First-principles data

Q: What does HSE06 give for V_O with added N near the a-HfO2/a-InGa3Zn2O8 interface (1.0 Å into the amorphous HfO2 from interface 1) (remark: one site in one model; includes a wider rearrangement of the stack; a lower structure may be missing; the defect moves or rebonds away from this site; not checked against measurements)?
A: The passivation reaction energy at the midgap Fermi level of amorphous InGa3Zn2O8, chemical potential set by N2 molecules (negative if exothermic) is -0.17 eV and the defect passivation energy using NH3 precursor, 3/2 H2 released, mid-gap Fermi level of amorphous InGa3Zn2O8 (negative = energy released) is 0.94 eV.

Task: estimate the r²SCAN+rVV10 on rev-vdW-DF2 geometries result for an ordered monolayer of the alkyne C10H18 (R-C≡CH → RCC* + ½ H2, R = octyl) on bare Al(111) surface (3.63 molecules per nm², 1 per cell) (remark: not checked against measurements; a thicker slab binds a little more weakly).
Answer: ΔE_rxn per molecule (vs uncoated surface + gas, negative if favourable) -1.11 eV

Task: estimate the HSE06 result for substitutional Se in cubic diamond (carbon) (charge -1, spin 1/2, about Cs symmetry, nucleus: C with 4 C at 1.53 to 1.59 Å, 2.7 Å from the atom with the most spin, mean of 2 alike) (remark: this charge is never the stable one; probably depends on the cell's size).
Answer: principal ¹³C hyperfine coupling constant of smallest magnitude 70.9 MHz, ¹³C hyperfine tensor eigenvalue with the second-largest absolute value 71.5 MHz, largest-magnitude principal value of the ¹³C hyperfine tensor 72.4 MHz and core polarisation term of the ¹³C isotropic HFCC 1.60 MHz

Task: estimate the transition-state theory on r²SCAN+rVV10 result for the reaction Ge-S + H2S → Ge-SH + H-S of one molecule with one Ge-S bond in amorphous GeS2 network (at one 2.21 Å bond picked as typical, with the attacked Ge bonded to 4 S, and the leaving S to 2 Ge at an angle of 98° to the bond) (remark: not checked against measurements; a learned potential made the glass; no tunnelling or back reaction).
Answer: log10 of the frequency factor in s⁻¹ at 900 °C, zero-point term included 13.0

Task: estimate the HSE06 result for V_O with added S near the a-SiO2/a-InGaZnO4 interface (3.3 Å into the amorphous InGaZnO4 from interface 1) (remark: one site in one model; its depth differs with its charge; this method missed its lab check).
Answer: isotropic hyperfine coupling constant A_iso of the 33S nucleus with the most spin density, charge state +3 24.4 MHz

Task: estimate the r²SCAN+rVV10 result for Hf0.5Zr0.5O2 in the tetragonal P42/nmc structure with Sr replacing 3.12% of the cations, charge-balanced by vacancies on 1.56% of the O sites (clamped to the polar phase's (001) plane at 0% biaxial strain, in its own lowest orientation, one quasi-random Zr16Hf15SrO63 cell) (remark: this method missed its lab check; the tetragonal cell is distorted, and is tetragonal only on average).
Answer: energy above the polar Pca2_1 film 40.2 meV per formula unit

Q: What does HSE06 give for Ir on C's site in 4H-SiC [P63mc] (4H polytype, quasi-cubic (k) C site, charge -1, Ir relaxed off the site) (remark: from a small supercell, whose images affect the defect strongly)?
A: The length of each of the 3 shortest Ir–Si contacts, counting neighbors of Ir and of its unrelaxed position is 2.22 angstrom, the k_stretch(Ir–Si) for the 3 nearest Si neighbouring Ir or its starting site is 15.3 eV/Å², the distance r(Ir–Si) to the 4th nearest Si (counting atoms neighbouring Ir or its site before relaxation) is 2.25 angstrom and the Ir–Si stretching force constant for the 4th nearest Si among the neighbors of Ir and of its initial site is 15.1 eV/Å².

Q: What does HISS give for O interstitial near the amorphous Al2O3/amorphous In3GaZn2O8 interface (3.6 Å into the amorphous Al2O3 from interface 1, bonded to 1 Al + 1 In + 1 O at charge +1, bonded to 3 Al at charge -2, Fermi level at the VBM of amorphous In3GaZn2O8, against O2 molecules) (remark: one site in one model; not converged with the cell's size; not checked against measurements)?
A: The defect formation energy E_f for q = -1 is 3.73 eV.

Q: What does PBE0-D3(BJ)//ωB97X-D3(BJ) give for the gas-phase reaction SiH2I2 + (CH3)3CNH2 → SiHI2NHC(CH3)3 + H2 (remark: the same calculation in ωB97M-V missed its lab check on activation energies)?
A: The enthalpy barrier at 298 K with respect to the free reactants on the singlet potential energy surface is 115.9 kJ mol⁻¹.

Q: What does RPBE on rescaled rev-vdW-DF2 geometries give for a subsurface H interstitial at the Rh(211) stepped surface (1.4 H atoms/nm², most stable site up to 2.15 Å deep) (remark: the same calculation in rev-vdW-DF2 missed its lab check on pure metals)?
A: The incorporation energy of H with μ_H = ½ E(H2) (gas-phase molecule, negative if exothermic) is 0.29 eV and the E_rel with respect to H_ads is 0.74 eV.

Q: What does DD-PBE0 give for interstitial H in non-crystalline In-Y oxide of metal ratio In:Y = 5:1 (mean over sites, Fermi level at the conduction band minimum, against ½H2) (remark: a learned potential made the glass; not checked against measurements; some of its traps are shallow in r2SCAN, and may ionise in a larger cell)?
A: The E^f (q = -1) is 0.35 eV.

Task: estimate the RPBE ΔSCF on r²SCAN+rVV10 geometries result for a C atom (in C6H18N3Si; bonded to 3 H and N; 3.9 Å above the adsorbate-free surface's top heavy atom) of reacted SiH(NMe2)3 (split into C6H18N3Si (on Ta) and H (on Ta)) on clean Ta(110) surface (coverage 0.81 per nm²) (remark: its lab check passed, but had no case like this; other products may be lower).
Answer: C 1s binding energy (referenced to the Fermi level, calibrated to one measured line) 285.69 eV

Task: estimate the rev-vdW-DF2 result for Al(CH3CH(CH2)CH3) adsorbed on Al-terminated Ni2Al3(10-11) (remark: this method missed its lab check).
Answer: formation energy with Al(s), CH4(g) and H2(g) as reference states 1.71 eV

Q: What does PBEsol on rescaled r²SCAN geometries give for O at a vacancy trap on the C sublattice of dimolybdenum carbide (Mo2C) [Pbcn] (O next to 6 Mo) (remark: not checked against measurements; the lowest interstitial has a host atom off its site, which may take a high barrier to reach; in the undisturbed crystal it would dissolve less, bind to vacancies more strongly and perhaps move faster)?
A: The ZPE-uncorrected E_bind(O_i–vacancy) with attraction taken as positive is 1.45 eV and the trapping energy of interstitial oxygen at the vacancy (positive if trapping is favourable, including r2SCAN zero-point energy) is 1.49 eV.

Q: What does HSE06 give for the N_O centre near the interface of Al2O3-capped Al0.25Ga0.75N(0001) (1.0 Å into the amorphous Al2O3 from interface 1, the Ga face, (0001), of Al0.25Ga0.75N against Al2O3, at a site bonded to 2 Al + 1 Ga) (remark: one site in one model; this method missed its lab check)?
A: The isotropic hyperfine coupling constant A_iso of the 14N nucleus with the most spin density, charge state +2 is 33.4 MHz.

Q: What does r²SCAN give for a Ga atom (bonded to 4 O; 3.79 Å from the defect) at an O vacancy holding two H (charge +2; as one H on metal and a hydroxyl; the missing O was bonded to 2 Ga and 1 Zn; nearest metals Ga at 1.9 Å, Ga at 2.2 Å, Zn at 2.6 Å, Ga at 3.0 Å and Ga at 3.6 Å) in amorphous In-Ga-Zn-O (In:Ga:Zn = 1:4:1) (remark: such values missed their lab check; a learned potential made the glass)?
A: The quadrupole interaction constant C_Q of the ⁷¹Ga nucleus is -19.6 MHz and the EFG asymmetry parameter η is 0.65.

Task: estimate the HSE06-D3(BJ)//r²SCAN+rVV10 result for the ligand transfer O* + MoF6 → O-MoF5* + F*, which hands F to a top Al atom (originally bonded to 3 O) on clean amorphous Al2O3 surface (1.11 nm² cell) (remark: not checked against measurements; one patch of a glass that a learned potential made).
Answer: reaction energy relative to the separated reactants -2.58 eV

Q: What does r²SCAN+rVV10 give for a surface O atom (bonded to Si, and to Mn of the adsorbate; accepting an H bond from O; 0.4 Å below the adsorbate-free surface's top heavy atom) beside the adsorbed product of the step O-H* + MnCp2 → O-Mn(C5H5)* + CpH on α-cristobalite SiO2(101) with 4.9 single silanols per nm² (coverage 0.61 per nm²) (remark: the product may have lower forms)?
A: The internuclear distance of the oxygen-silicon bond is 1.59 angstrom, the interatomic distance of the O-Mn bond (substrate to adsorbate) is 1.94 angstrom and the H···A distance as acceptor A in O–H···A is 2.15 angstrom.

Q: What does r²SCAN+rVV10 give for the band of the O-H stretch of weakly hydrogen-bonded OH bonded to Hf and two La (one mode per cell) at the reacting site before the step O-H* + O-HfCl3* → (O)2HfCl2* + HCl (earlier: HfCl4 binds at O-H and loses Cl as HCl) on hydroxylated hexagonal La2O3(0001) surface with 10.0 OH/nm² (1.2 nm² cell) (remark: such values missed their lab check in r2SCAN+rVV10; one of several forms of this termination)?
A: The wave number (harmonic) is 3696 cm^-1 and the harmonic wavenumber with deuterium substituted for hydrogen is 2689 cm^-1.

Q: What does ωB97X-D3(BJ) give for SiBr4 + GeH3 → SiBr3 + GeH3Br (abstraction, gas phase)?
A: The r_Ge–Br (new bond in product 2) is 2.30 angstrom, the Mayer bond order of the new Ge-Br bond in the second product is 1.01 and the Hirshfeld charge at the Ge center of the second product is 0.30 e.

Task: estimate the r²SCAN on r²SCAN+rVV10 geometries result for a free-standing (001) slab of monoclinic (P21/c) ZrO2 with 6 cation layers (2×1 cell, bare, doped with 2 Sm for Zr and 1 O vacancy per 54 Å² cell, dopants in the second cation layer) (remark: not checked against measurements; includes a lasting rearrangement of the host).
Answer: ΔE_sol for host + bixbyite Sm2O3 → Sm-doped host + monoclinic ZrO2 -0.183 eV per Sm and change in vacuum-level discontinuity on dopant incorporation (surface near the dopants minus remote surface) -0.52 eV

Task: estimate the r²SCAN on r²SCAN+rVV10 geometries result for a Cl atom (in Cl2Sn; bonded to Sn, and to Ti of the surface; one of 2 alike) of reacted SnCl4 (split into Cl2Sn (on Si and Ti) and 2 × Cl (on Ti)) on clean C54-TiSi2(001) (coverage 0.64 per nm²) (remark: the thin slab distorts; the surface is metastable, as it has a lower form; other products may be lower).
Answer: initial-state Bader charge of Cl (no core hole) -0.66 e, net Bader charge of the core-ionized chlorine atom, core-hole charge included -0.05 e and gain in QTAIM electron population of the adsorbate due to the core hole (exaggerates the charge transfer) 0.57

Q: What does r²SCAN give for an O atom (bonded to 3 In and 1 Zn; 3.61 Å from the defect) at an O vacancy holding two H (charge 0; as two H on metals; the missing O was bonded to 1 In and 3 Zn; nearest metals In at 2.0 Å, Zn at 2.1 Å, Zn at 2.1 Å, Zn at 2.3 Å and In at 3.3 Å) in amorphous indium-zinc oxide (1:3 In:Zn) (remark: such values missed their lab check; a learned potential made the glass)?
A: The ¹⁷O quadrupolar coupling constant C_Q is -2.00 MHz and the EFG asymmetry parameter η is 0.71.

Task: estimate the RPBE//rev-vdW-DF2 result for the surface reaction Si2Cl6* → SiCl2SiCl3* + Cl* on nickel-terminated δ-Ni2Si(100) (axes b < a < c) precovered with 13.4 silicon atoms/nm² (1.05 nm² cell) (remark: the saddle is mainly another motion than the bond's breaking).
Answer: Ea,app (from the gas-phase reactant) 1.28 eV